{"compound": "Nb3MoRu2", "space_group": "P4/mmm, #123", "method": "PET-OMat-S (machine-learned potential)", "V/N [Å³ per atom]": 16.4}
{"compound": "In5P4As", "space_group": "I-4, #82", "method": "HSE06", "calculated energy band gap [eV]": 1.17}
{"compound": "Ru2Si", "space_group": "C2/m, #12", "system": "(100) slab, 4.9 Å film", "method": "HSE06", "workfunction [eV]": 3.99}
{"compound": "Mg2ZrAgAuGa2", "space_group": "P2/m, #10", "method": "PBEsol", "electronic density of states near the Fermi level (within about 0.4 eV) [states/eV per atom]": 0.420, "mixing energy relative to Mg2ZrAu2Ga2 and Mg2ZrAg2Ga2 in the R-3m structure [meV/atom]": 1.685}
{"compound": "Ti2NbRh3", "space_group": "P4/mmm", "system": "neutral Nb vacancy, 24-atom cell", "method": "r²SCAN", "electronic density of states near the Fermi level (within about 0.4 eV) [states/eV per atom]": 0.836}
{"compound": "ZnVO3", "space_group": "Pnma, #62", "system": "(100) slab, 5.1 Å film", "method": "HSE06", "VBM depth below vacuum [eV]": 6.12}
{"compound": "TaMo3ReS10", "system": "substitutional In on the Mo site (site 3 of 3) in a sheet, 1 in 6", "method": "PBEsol", "net μ_spin per cell [μB]": 0.997, "highest spin magnetic moment among all atomic sites [μB]": 0.280}
{"compound": "wadsleyite (Mg2SiO4)", "space_group": "Imma, #74", "system": "substitutional Mn on the Mg site (site 1 of 3), 1 in 8", "method": "DD-RSH-CAM", "calculated largest gap near EF [eV]": 7.688, "calculated HOMO-LUMO gap [eV]": 7.688, "net μ_spin per cell [μB]": 5, "highest spin magnetic moment among all atomic sites [μB]": 4.485, "measured": "undoped Mg2SiO4 (forsterite, Pnma): band gap 8.8 eV (298 K, approximate value)"}
{"compound": "Mn2Pt6Ni", "space_group": "Fmmm, #69", "method": "HSEsol", "remark": "not the ground state", "calculated energy band gap [eV]": 0.00}
{"compound": "Fe3Al2B2", "space_group": "Cmmm", "method": "HSE12", "net magnetic moment μ [μ_B/atom]": 0.62}
{"compound": "SrZrPd2", "space_group": "P4/mmm, #123", "system": "neutral Sr vacancy, 32-atom cell", "method": "HSE06", "electronic density of states near the Fermi level (within about 0.4 eV) [states/eV per atom]": 0.497}
{"compound": "YCu3Ga2", "space_group": "P6/mmm, #191", "system": "substitutional Zn on the Ga site, 1 in 12", "method": "PBEsol", "substitutional energy [eV]": 0.31}
{"compound": "Ti3S5Te", "space_group": "P3m1", "system": "neutral S vacancy (site 5 of 5), 36-atom cell", "method": "GFN1-xTB (tight binding)", "electronic density of states near the Fermi level (within about 0.4 eV) [states/eV per atom]": 1.730}
{"compound": "AlB2-type ZrB2", "system": "substitutional P on the B site, 1 in 16", "method": "HSE06", "substitutional energy [eV]": 2.33}
{"compound": "Cs2PbF6", "space_group": "P-3m1, #164", "system": "(11-20) slab, 12.8 Å film", "method": "LDA", "remark": "doubtful: it includes the strain energy of another functional's geometry", "γ_surf [J/m2]": 0.29}
{"compound": "RbLiCrO4", "space_group": "P31c, #159", "system": "neutral Li vacancy, 42-atom cell, from the pure elements", "method": "r²SCAN+rVV10", "remark": "doubtful: it includes the strain energy of another functional's geometry", "ΔEf [eV]": 5.86}
{"compound": "MnB", "space_group": "Cmcm, #63", "method": "r²SCAN", "electronic density of states near the Fermi level (within about 0.4 eV) [states/eV per atom]": 0.351, "degree of spin polarisation around EF [%]": 8.05, "highest spin magnetic moment among all atomic sites [μB]": 2.233}
{"compound": "Nb2CuZn3", "space_group": "P6_3/mmc, #194", "system": "substitutional Al on the Zn site, 1 in 18", "method": "PBEsol", "electronic density of states near the Fermi level (within about 0.4 eV) [states/eV per atom]": 0.815}
{"compound": "VMnAl2", "space_group": "P4/mmm", "system": "Re substituting for Mn, 1 in 8", "method": "r²SCAN", "electronic density of states near the Fermi level (within about 0.4 eV) [states/eV per atom]": 0.590, "degree of spin polarisation around EF [%]": -5.54, "net μ_spin per cell [μB]": 22.48, "highest spin magnetic moment among all atomic sites [μB]": 3.022}
{"compound": "RhNi4Al5", "space_group": "P4/mmm, #123", "method": "HSE06", "electronic density of states near the Fermi level (within about 0.2 eV) [states/eV per atom]": 0.286}
{"compound": "BeSe2", "space_group": "Pa-3, #205", "method": "MACE-MPA-0 (machine-learned potential)", "heat of formation [eV per atom]": -0.20}
{"compound": "Pb2SnBr6", "space_group": "R-3m, #166", "system": "neutral Sn vacancy, 36-atom cell", "method": "r²SCAN", "calculated largest gap near EF [eV]": 1.396, "calculated HOMO-LUMO gap [eV]": 1.396}
{"compound": "SrSnO3", "space_group": "Imma, #74", "system": "substitutional Rh on the Sn site, 25% Rh", "method": "MS1", "net μ_spin per cell [μB]": 1, "highest spin magnetic moment among all atomic sites [μB]": 0.660}
{"compound": "ZrP2O6F2", "space_group": "P-3, #147", "system": "neutral P vacancy, 33-atom cell", "method": "r²SCAN+D3(BJ)", "remark": "doubtful", "net μ_spin per cell [μB]": 5}